Simulation summary

formula, space group, functional, result
NaHgAs, #70, r2SCAN+rVV10, hole mass (along c) 0.49 m_e; hole mass (along a) 0.84 m_e; hole mass (along b) 0.92 m_e
AgAsOF4, #14, r2SCAN meta-GGA, hole mass (along b) 5.2 m_e; hole mass (along a) 10 m_e
WMoTe3Se, #187, r2SCAN+rVV10, hole mass (in the ab plane) 0.57 m_e
C13H13NO6, #2, r2SCAN+rVV10, hole mass (at 11° from b) 1.9 m_e; hole mass (at 17° from the normal to the bc plane) 4.7 m_e; hole mass (at 2° from the normal to the ab plane) 32 m_e
CoTaTe2, #156, r2SCAN+rVV10, hole mass (in the ab plane) 2.0 m_e; hole mass (along c) 0.81 m_e
AuAlSe2, #121, r2SCAN+rVV10, hole mass (in the ab plane) 2.6 m_e; hole mass (along c) 0.24 m_e
CsLa3CCl6, #12, r2SCAN+rVV10, hole mass (at 21° from a) 0.18 m_e; hole mass (at 21° from the normal to the ab plane) 0.30 m_e
tin(IV) fluoride (SnF4), #139, r2SCAN+rVV10, hole mass (in the ab plane) 3.0 m_e; hole mass (along c) 8.3 m_e
Cs2ZrSe3, Cmcm, r2SCAN+rVV10, hole mass (along c) 0.22 m_e; hole mass (along b) 2.8 m_e; hole mass (along a) 24 m_e
Ac4Co3FeO12, #2, r2SCAN+U, hole mass (at 3° from c) 0.38 m_e; hole mass (at 21° from [110]) 0.59 m_e; hole mass (at 21° from [1−10]) 0.63 m_e
KCuAu2S2, #12, r2SCAN+rVV10, hole mass (at 8° from a) 0.36 m_e; hole mass (along b) 0.49 m_e; hole mass (at 8° from the normal to the ab plane) 1.1 m_e
Na2Se·5H2O, Cmcm, r2SCAN+rVV10, hole mass (along a) 2.6 m_e; hole mass (along c) 4.5 m_e; hole mass (along b) 44 m_e
CaNiAs2O7, #14, r2SCAN+U, hole mass (along b) 11 m_e
CaCu2F8, #97, r2SCAN meta-GGA, hole mass (in the ab plane) 5.1 m_e; hole mass (along c) 36 m_e
SbI2F6, P-1, r2SCAN+rVV10, hole mass (at 2° from a) 1.0 m_e; hole mass (at 12° from b) 4.1 m_e; hole mass (at 5° from the normal to the ab plane) 14 m_e
BaZn2As2, #164, r2SCAN meta-GGA, hole mass (in the ab plane) 0.29 m_e; hole mass (along c) 0.62 m_e
SrLa2O4, Pnma, r2SCAN meta-GGA, hole mass (along b) 3.4 m_e; hole mass (along a) 4.8 m_e; hole mass (along c) 32 m_e
PuB4O8, #15, r2SCAN meta-GGA, hole mass (at 2° from c) 4.2 m_e; hole mass (along b) 9.0 m_e; hole mass (at 2° from the normal to the bc plane) 31 m_e
Pr2W2O9, P21/c, r2SCAN meta-GGA, hole mass (at 17° from c) 2.4 m_e; hole mass (at 17° from the normal to the bc plane) 12 m_e; hole mass (along b) 23 m_e
GdHAt2, #194, r2SCAN+rVV10, hole mass (in the ab plane) 1.1 m_e; hole mass (along c) 0.96 m_e
CsInSnCl6, #149, r2SCAN+rVV10, hole mass (in the ab plane) 18 m_e; hole mass (along c) 46 m_e
TlPbPS4, Pnma, r2SCAN+rVV10, hole mass (along a) 1.3 m_e; hole mass (along b) 1.6 m_e; hole mass (along c) 1.8 m_e
C4H6CdClN2O4P, #2, r2SCAN+rVV10, hole mass (at 9° from [1−10]) 1.8 m_e; hole mass (at 20° from a) 5.1 m_e; hole mass (normal to the ab plane) 12 m_e
Gd2Te3, Pnma, r2SCAN+rVV10, hole mass (along c) 0.38 m_e; hole mass (along a) 0.60 m_e; hole mass (along b) 1.7 m_e